CuPtS$_{2}$ (Pnnm) was studied in r2SCAN+rVV10, where its net moment equals 0.00 μB per atom.
Within r2SCAN meta-GGA, TiNbC$_{2}$ (R$\bar{3}$m) is found to have a net moment of 0.00 μB per atom.
Ga5As4P (R3m) was studied in r2SCAN+rVV10, where its net moment equals 0.00 μB per atom.
TaMo$_{2}$O$_{6}$ (P4$_{2}$nm) was studied in HSE06 hybrid DFT, where its net moment equals 0.00 μB per atom.
Within r2SCAN+U, NiZr$_{2}$O$_{5}$ (P2$_{1}$/c) (remark: the magnetic order is undecided) is found to have a net moment of 0.25 μB per atom.
Within r2SCAN meta-GGA, AuAsO$_{3}$ (Pnna) is found to have a net moment of 0.00 μB per atom.
Cr$_{2}$RuS$_{5}$ (Cm) was studied in r2SCAN+rVV10, where its net moment equals 0.17 μB per atom.
Hf$_{2}$N$_{2}$Te (Cmc2$_{1}$) was studied in HSE06 hybrid DFT, where its net moment equals 0.00 μB per atom.
Within r2SCAN meta-GGA, Be$_{2}$Mo$_{2}$BN$_{5}$ (R3m) is found to have a net moment of 0.00 μB per atom.
NiAlSb (P3m1) was studied in r2SCAN+rVV10, where its net moment equals 0.00 μB per atom.
YPd$_{3}$Bi$_{3}$ (C2/m) was studied in r2SCAN+rVV10, where its net moment equals 0.00 μB per atom.
Within r2SCAN meta-GGA, Sc$_{2}$Be$_{2}$C$_{2}$S (R$\bar{3}$m) is found to have a net moment of 0.00 μB per atom.